Simulation summary

Ni4Au2CuAg2 (space group C2/m)
functional: HISS
magnetization M: 0.4 Bohr magnetons per atom

CoIr$_2$Ru (space group I4/mmm)
functional: HSE06
magnetization M: 0.6 Bohr magnetons per atom